{"compound": "ordered TiTa₀.₅Nb₀.₅C₂", "space_group": "I4/mmm, no. 139", "system": "neutral missing carbon atom (next to 1 Nb, 1 Ta and 4 Ti), 32 atoms per supercell", "method": "r2SCAN-L", "density of states N(E) averaged over approximately E_F ± 0.4 eV [states/eV per atom]": 0.321}